bare RuAl(110) surface, surface Ru atom (bonded to 6 Al and 4 Ru, and to N of the adsorbate; 0.2 Å above the adsorbate-free surface's top heavy atom) beside intact adsorbed HNEtMe, coverage 1.00 per nm²
functional: r2SCAN ΔSCF on r2SCAN+rVV10 geometries
remark: its lab check passed, but had no case like this
ΔBE(Ru 3d5/2) vs. the substrate peak: 0.20 eV
Ru 3d5/2 XPS shift due to initial-state effects, measured from the substrate's own peak: 0.32 eV
final-state contribution to the Ru 3d5/2 core-level shift relative to the substrate peak: -0.12 eV